First-principles data

Formula  Symmetry  System  Functional  Remark  Result
Co₃PtGeSi₃  R3, #146  +0.75% biaxial strain in the (11-20) plane  PET-OMat-S (machine-learned potential)  -  strain energy per atom 1.163 meV per atom; mean biaxial stress (tension positive) 2.087 GPa
cesium hexaiodostannate(IV)  Fm-3m, #225  -0.75% biaxial strain in the (001) plane  PET-MAD-S 1.6 (machine-learned potential)  -  strain energy per atom 0.254 meV per atom; mean biaxial stress (tension positive) -0.114 GPa
HgZnSeTe  R3m, #160  -1% uniaxial strain along [0001]  Stillinger-Weber (force field)  -  strain energy per atom 0.603 meV per atom; σ_uniaxial (tensile > 0) -0.675 GPa
iron monoboride  Pnma, #62  +2% biaxial strain in the (010) plane, other dimensions held  PET-OMat-S (machine-learned potential)  -  strain energy per atom 10.11 meV per atom; mean biaxial stress (tension positive) 9.659 GPa
ordered HgSe₀.₄Te₀.₆  C2, #5  +1.5% biaxial strain in the (001) plane  SevenNet-0 (machine-learned potential)  -  strain energy per atom 1.575 meV per atom; mean biaxial stress (tension positive) 0.491 GPa
Hg2ZnTe3  Imm2  +1.5% biaxial strain in the (010) plane, other dimensions held  Stillinger-Weber (force field)  -  strain energy per atom 4.563 meV per atom; mean biaxial stress (tension positive) 1.498 GPa
Co₃NiSi₈  R-3m, #166  -0.5% uniaxial strain along [11-20]  GFN1-xTB (tight binding)  -  strain energy per atom 0.116 meV per atom; σ_uniaxial (tensile > 0) -0.558 GPa
hcp elemental silver  -  -1% uniaxial strain along [0001]  PET-OMAD-S (machine-learned potential)  -  strain energy per atom 0.669 meV per atom; σ_uniaxial (tensile > 0) -1.180 GPa
SrSi2  P4132  +2.25% biaxial strain in the (001) plane  SevenNet-0 (machine-learned potential)  -  strain energy per atom -0.746 meV per atom; mean biaxial stress (tension positive) -0.149 GPa
Ge4Si  Imma  +3% biaxial strain in the (001) plane  Tersoff (force field)  -  strain energy per atom 17.96 meV per atom; mean biaxial stress (tension positive) 4.174 GPa
In3Ga3N4As2  Cm  +3% biaxial strain in the (001) plane  PET-OMat-S (machine-learned potential)  -  strain energy per atom 3.759 meV per atom; mean biaxial stress (tension positive) 0.307 GPa
Al₂CS  R3m, #160  -3.6% biaxial strain in the (0001) plane  MACE-MPA-0 (machine-learned potential)  -  strain energy per atom 41.69 meV per atom; mean biaxial stress (tension positive) -12.90 GPa
ordered Ge₀.₂₅Si₀.₇₅O₂  P2/m, #10  -2.4% uniaxial strain along [100]  PET-OMat-S (machine-learned potential)  -  strain energy per atom 4.523 meV per atom; σ_uniaxial (tensile > 0) -7.106 GPa
Ge5Si9  C2  +1.6% biaxial strain in the (001) plane, other dimensions held  DFT-PBE  doubtful  strain energy per atom 6.421 meV per atom
ferroelectric LN  R3c, #161  -1% uniaxial strain along [11-20]  PET-OMAD-S (machine-learned potential)  -  strain energy per atom 0.610 meV per atom; σ_uniaxial (tensile > 0) -1.789 GPa
ordered Ge₂.₅Si₀.₅C  R3m, #160  +2% biaxial strain in the (0001) plane, other dimensions held  PET-MAD-S 1.6 (machine-learned potential)  -  strain energy per atom 8.962 meV per atom; mean biaxial stress (tension positive) 4.170 GPa
cadmium(II) oxide  -  2D form, +2.4% biaxial strain in its plane  DFT (LDA)  doubtful  strain energy per atom 26.48 meV per atom; mean in-plane stress (σ_xx + σ_yy)/2 (negative in compression) 3.504 N/m
calomel (dimercury dichloride)  -  +2% biaxial strain in the (100) plane  rev-vdW-DF2  -  strain energy per atom 2.201 meV per atom; mean biaxial stress (tension positive) 0.677 GPa
ordered Sn₀.₂₅Si₀.₂₅Ge₀.₅  R-3m, #166  +1.5% biaxial strain in the (0001) plane  MACE-MPA-0 (machine-learned potential)  -  strain energy per atom 3.675 meV per atom; mean biaxial stress (tension positive) 1.529 GPa
ordered Al₀.₇₅In₀.₂₅N  I4/mmm, #139  +1.2% uniaxial strain along [001]  SevenNet-l3i5 (machine-learned potential)  -  strain energy per atom 1.019 meV per atom; σ_uniaxial (tensile > 0) 2.743 GPa
TiGeSi  F222, #22  -2% uniaxial strain along [001]  PET-OMat-S (machine-learned potential)  -  strain energy per atom 6.107 meV per atom; σ_uniaxial (tensile > 0) -6.525 GPa
Nb₃TiN₄  P-6m2, #187  -2% biaxial strain in the (0001) plane  PET-MAD-S 1.6 (machine-learned potential)  -  strain energy per atom 15.92 meV per atom; mean biaxial stress (tension positive) -12.46 GPa
FePtNi₆  Pmm2, #25  -1.5% biaxial strain in the (001) plane  EAM (force field)  -  strain energy per atom 4.350 meV per atom; mean biaxial stress (tension positive) -4.250 GPa
trigonal tellurium  -  +1.6% biaxial strain in the (0001) plane, other dimensions held  r²SCAN+D3(BJ)  -  strain energy per atom 1.845 meV per atom; mean biaxial stress (tension positive) 0.542 GPa